First-principles data

α-Al2O3 (R-3c), interstitial Co, charge +3, atom: Co with 6 O at 1.88 Å and 2 Al at 2.26 Å, part of the defect; HSE06 ΔSCF on r²SCAN geometries (remark: such values missed their lab check, which had only other elements); core-level Co 2p binding-energy shift (relative to Co on Al's site at charge 0) 1.70 eV